Computed values

r2SCAN gives Ti at the Σ9 (221)[1-10] symmetric tilt grain boundary in fcc Cu (substituting on the most open Cu site, one solute atom per 0.77 nm²) (remark: this method missed its lab check) an E_seg relative to a substitutional site in bulk Cu (negative if bound) of -0.23 eV.